Computed values

YSc2Al2N5 (Immm) | DFT-LDA (remark: doubtful: it includes the strain energy of another functional's geometry) | mixing energy relative to YSc₄N₅ and YAl₄N₅ in the Immm structure 103.7 meV per atom